{"formula": "Ca5Sn2As6", "sg": "Pbam, orthorhombic", "xc": "G0W0 with spin-orbit coupling", "calculated bandgap energy [eV]": 0.98}